Calculated properties

Within HSE06 with spin–orbit coupling, the SiGe (96.875% Ge)–AlAsSb (25% Sb) heterointerface on a (110) Ge substrate (remark: this method failed a lab check: barrier for electrons) is found to have a conduction band offset Ec(AlAs₀.₇₅Sb₀.₂₅) − Ec(Si₀.₀₃₁₂₅Ge₀.₉₆₈₇₅) of -0.197 eV.
Within HSE06 with spin–orbit coupling, the CdSTe (62.5% Te)–CdSeTe (93.75% Te) heterointerface on a (001) CdSe₀.₆₂₅Te₀.₃₇₅ substrate is found to have a conduction band offset Ec(CdSe₀.₀₆₂₅Te₀.₉₃₇₅) − Ec(CdS₀.₃₇₅Te₀.₆₂₅) of 0.259 eV, a valence band offset Ev(CdS₀.₃₇₅Te₀.₆₂₅) − Ev(CdSe₀.₀₆₂₅Te₀.₉₃₇₅) of -0.316 eV, a calculated bandgap of CdS₀.₃₇₅Te₀.₆₂₅ of 1.215 eV and a calculated bandgap of CdSe₀.₀₆₂₅Te₀.₉₃₇₅ of 1.158 eV.